Computed values

## bare Cu2O(111), surface Cu atom (bonded to 2 H and O, and to C of the adsorbate; 0.6 Å below the adsorbate-free surface's top heavy atom) beside reacted ZnEt2 (split into C2H5Zn (on Cu and O) and C2H5O (with O from the slab, with no bond to the surface)), coverage 0.81 per nm²
PBEsol ΔSCF on r2SCAN+rVV10 geometries results
remark: its lab check passed, but had no case like this; another termination may be more stable; the surface is metastable, as it has a lower form; includes a rearrangement of the slab; other products may be lower; less sure for a transition metal in a compound
ΔBE(Cu 2p3/2) vs. the substrate peak: 0.52 eV